DFT results

Formula, Symmetry, System, Functional, Result
monoclinic PdNi₃Pt₂Si₂, No. 6, -, PBE, theoretical Eg 0.00 eV
orthorhombic B₃Sb₂As, No. 44, +0.75% biaxial strain in the (001) plane, PBEsol, me* 0.30 m_e